{"formula": "monoclinic CrFeSb₄", "sg": "P2/m", "xc": "r²SCAN", "shortest interatomic distance [angstrom]": 2.567}
{"formula": "PbCd3S4", "sg": "Cm", "xc": "HSE06", "shortest interatomic distance [angstrom]": 2.505}
{"formula": "monoclinic ordered In₀.₅Ga₀.₅S", "sg": "P2₁/m", "xc": "HSE06", "shortest interatomic distance [angstrom]": 2.190}
{"formula": "monoclinic Ca₃Zn₂Ge₄", "sg": "C2/m", "xc": "r²SCAN", "shortest interatomic distance [angstrom]": 2.523}